DFT results

Task: estimate the r²SCAN result for BeGaNS (R3m, #160).
Answer: volume 13 Å³ per atom